| Formula | Case | Method | Remark | Shift of the top interface's electron barrier from the stoichiometric interface's [eV] |
|---|---|---|---|---|
| TiN/o-Hf0.5Zr0.5O2/TiN stack in short circuit ((001)-oriented Pca2_1 film, Ti-terminated (111) electrodes) | 8 cation planes thick, ordered alloy, rock-salt TiN strained to fit the film, abrupt single-domain model, polarization counted from cubic fluorite, with 1/2 O added and 1/2 H added for each outermost cation at its top interface, polarized toward the top interface | TASK on r²SCAN+rVV10 geometries | not checked against measurements; the reference film became distorted at an interface | 0.66 |
| zero-bias MIM junction of FE Hf0.5Zr0.5O2(001) (Pca2_1) with W(110) on both sides | 8 cation planes thick, ordered alloy, bcc W strained to fit the film, abrupt single-domain model, polarization counted from cubic fluorite, with V in place of all the outermost cations and 1/2 O added for each outermost cation at its top interface, polarized toward the top interface | PBEsol on r²SCAN+rVV10 geometries | not checked against measurements; sensitive to spin | 0.44 |
| parallel-plate capacitor of wurtzite-type Al0.67Sc0.33N(0001) with both Mo(110) plates grounded | 8 cation planes thick, ordered alloy with zigzag chains of the rarer cation, bcc Mo strained to fit the film, single domain, with 1/3 F added for each outermost cation at its top interface, polarized away from the top interface | PBEsol on r²SCAN+rVV10 geometries | not checked against measurements; an interface reacted | 0.02 |